Calculated properties

* baddeleyite-type HfO2, oxygen divacancy (V_O–V_O), O site (4 × Hf, 2.14–2.25 Å), q = -2: r²SCAN (remark: the ground state's spin is unsure; the vacancy's electrons may be shared out unevenly) avg. Bader charge (2 Hf sites, 1.6 Å from defect center) 1.77 e, avg. Bader charge (2 O sites, 2.8 Å from defect center) -1.31 e, avg. Bader charge (2 Hf sites, 2.8 Å from defect center) 1.94 e, avg. Bader charge (2 O sites, 2.9 Å from defect center) -1.37 e, avg. Bader charge (2 O sites, 3.0 Å from defect center) -1.36 e, avg. Bader charge (2 Hf sites, 3.3 Å from defect center) 2.40 e